DFT results

Ni<sub>5</sub>Ta<sub>2</sub> (space group C2/c), neutral nickel vacancy (11-fold site), Ni-rich limit, 28-atom supercell / r²SCAN+rVV10 / defect formation energy 1.82 eV
Zn<sub>4</sub>MgSe<sub>4</sub>Te (space group Cm), neutral selenium vacancy (site 4 of 4), pure-element reservoirs, 30-atom supercell / SCAN+rVV10 (remark: doubtful: it includes the strain energy of another functional's geometry) / defect formation energy 4.02 eV